Calculated properties

Within r2SCAN meta-GGA, an O atom (bonded to 1 Ga and 3 Zn; 3.92 Å from the defect) at interstitial H (charge -1; as H on metal; nearest metals Zn at 1.7 Å, Zn at 1.8 Å, Ga at 3.0 Å, Ga at 3.0 Å and Zn at 3.2 Å) in InGaZnO4 (amorphous) (remark: not checked against measurements; a learned potential made the glass; usually not the lowest form at this charge; without the cell's charged background, about 0.2 eV higher per unit of positive charge; with the core hole its sign may differ) is found to have an initial-state oxygen 1s core-electron binding energy minus its mean value in the film without defects of 0.52 eV and a defect-induced initial-state shift in the O 1s binding energy of the same atom of -0.19 eV.